Simulation summary

formula, symmetry, case, method, result
Li6MgMoO6F2, Fm-3m, -, r2SCAN, static εr 17
orthorhombic CoSiP, No. 31, -, r2SCAN, density 5.07 g/cm^3; signed distance to the hull of all other phases (positive above) 155 meV/atom; cohesive energy Ec 4.57 eV atom⁻¹; electronic density of states at the Fermi level N(EF) 0.24 per eV per atom
LaF3, P63/mmc, -, "diffusion Monte Carlo on cohesion (with LDA's fixed nodes, against r²SCAN+rVV10)", DMC correction to the cohesive energy 0.05 eV atom⁻¹
trigonal NaBaPt₂As₂, No. 164, -, r2SCAN, total magnetic moment per atom 0.0 μB per atom
orthorhombic TlAgHgTe₂, No. 62, NM calculation, r²SCAN+rVV10, atomic volume 31 Å3/atom
monoclinic PbZr₂O₆, No. 14, -, r2SCAN, calculated bandgap energy 2.6 eV
monoclinic KTaO₂(TeO₃), No. 12, -, r2SCAN, total magnetic moment per atom 0.0 μB per atom
orthorhombic BaMnSbAs, No. 63, -, r2SCAN, ΔEf -0.9 eV atom⁻¹
tetragonal La₂SnGe₂, No. 127, -, r2SCAN, ΔEf -0.9 eV atom⁻¹
hexagonal YMgCu, No. 189, -, r2SCAN, ΔEf -0.2 eV atom⁻¹
orthorhombic CsWCl₄, No. 63, -, r²SCAN+U+rVV10, total magnetic moment per atom 0.0 μB per atom
rhombohedral (Br₂)(NH₃)₂, No. 166, -, rev-vdW-DF2, total magnetic moment per atom 0.0 μB per atom